HISS run on Si2N2O (Cmc21), F on O's site, net spin 1 μB at charge 0 and 0 μB at charge -1, in a metastable form at charge -1 (remark: one charge is never the lowest (negative U); this method missed its lab check) finished: (-1/0) charge transition level above the VBM = 5.22 eV, (-1/0) charge transition level below the CBM = 2.21 eV
G₀W₀@r2SCAN + r2SCAN relaxation energies run on Al7ScN8 (Cm, #8), Pd incorporated on the Al sublattice, atomically ordered alloy, substitution at the 2a Wyckoff site, 4 neighbouring N atoms, average site–N distance 1.91 Å (remark: less sure for a partly filled d or f shell; an unsure finite-size correction; the host's gap may be too narrow; not converged with the cell's size; not checked against measurements) finished: (-3/-2) charge transition level above the VBM = 4.54 eV
hybrid DFT (HSE06) run on GeAsSe (Pnna, #52), Bi incorporated on the Se sublattice (remark: spin-orbit coupling matters here, and is left out; not checked against measurements) finished: (0/+1) charge transition level above the VBM = 0.81 eV, (0/+1) charge transition level below the CBM = 1.48 eV, (-1/0) charge transition level above the VBM = 1.53 eV, (-1/0) charge transition level below the CBM = 0.76 eV
DFT (r2SCAN) run on beta-Si3N4 (P6_3/m, #176), complex formed by O incorporated on the N sublattice and a vacant N site, on N bonded to 3 Si at 1.73 Å on average and N bonded to 3 Si at 1.74 Å on average, magnetization 0 μB per cell at charge +2 and 1 μB per cell at charge +1, not the lowest-energy form at charge +2 (remark: one charge is never the lowest (negative U); the pair isn't bound at some charges; this method missed its lab check) finished: (+1/+2) charge transition level above the VBM = 1.11 eV, (+1/+2) charge transition level below the CBM = 3.88 eV
r2SCAN+rVV10 run on 1T-ZrSe2 (monolayer, free-standing), defect: Pd adatom (remark: depends on the cell's size; the carrier is lower when delocalised; one charge is never the lowest in HSE06 (negative U); such values missed their lab check) finished: (0/+1) charge transition level above the VBM = -0.54 eV, (0/+1) charge transition level below the CBM = 1.38 eV, ε(+1/0) vs. vacuum = -6.53 eV
DD-r2SCAN run on InGaZnO4 (P2/m), interstitial O next to interstitial O, with its cations ordered, net spin 0 μB at charge 0 and 1 μB at charge -1, in a metastable form at charge 0 (remark: it has rearranged away from the named sites; one charge is never the lowest (negative U); the pair isn't bound at some charges) finished: (-1/0) charge transition level above the VBM = 2.69 eV, (-1/0) charge transition level below the CBM = 1.40 eV
hybrid DFT (HSE06) run on 4H-SiC, complex formed by F incorporated on the C sublattice and the F interstitial, k configuration on the C sublattice, M(q = +1) = 1 μ_B, M(q = 0) = 0 μ_B finished: (0/+1) charge transition level above the VBM = 2.72 eV, (0/+1) charge transition level below the CBM = 0.42 eV
r2SCAN+rVV10 on r2SCAN geometries run on an extra Sc atom in amorphous sp²-bonded BN, mean over cells' lowest sites (remark: not checked against measurements; the glass is a bond-switching model; charge or spin leaves the guest in some cells; the guest binds to a flaw of the glass in some cells; inside a band) finished: (+2/+3) charge transition level above the VBM = -0.63 eV
G₀W₀@r2SCAN + r2SCAN relaxation energies run on zinc-blende ZnS (F-43m, #216), Bi incorporated on the Zn sublattice (remark: spin-orbit coupling matters here, and is left out; the host's gap may be too narrow; not converged with the cell's size; not checked against measurements) finished: (0/+1) charge transition level above the VBM = 2.71 eV, (-1/0) charge transition level above the VBM = 3.40 eV
hybrid DFT (HSE06) run on AlInP2 (P-4m2, #115), Ir incorporated on the In sublattice (remark: spin-orbit coupling matters here, and is left out; less sure for a partly filled d or f shell) finished: (0/+1) charge transition level above the VBM = 0.71 eV, (0/+1) charge transition level below the CBM = 1.56 eV, (-1/0) charge transition level above the VBM = 1.34 eV, (-1/0) charge transition level below the CBM = 0.93 eV
r2SCAN with HSE06 band edges run on ZrHfO4 (Cmmm, #65), Re incorporated on the Hf sublattice (remark: spin-orbit coupling matters here, and is left out; less sure for a partly filled d or f shell; the host's gap may be too narrow) finished: (-1/0) charge transition level above the VBM = 4.29 eV, (-1/0) charge transition level below the CBM = 1.00 eV
DD-RSH-CAM run on h-BN (P63/mmc), interstitial Cu (remark: a lower state may be missing; less sure for a partly filled d or f shell; a charge may not be stable; this method missed its lab check) finished: (0/+1) charge transition level above the VBM = 5.36 eV, (0/+1) charge transition level below the CBM = 1.37 eV, (-1/0) charge transition level above the VBM = 5.59 eV, (-1/0) charge transition level below the CBM = 1.14 eV